Simulation summary

At the DFT-PBE level, a neutral Se vacancy in a sheet of Ga2SeS (48-atom cell, from the pure elements) shows a formation energy of 2.06 eV.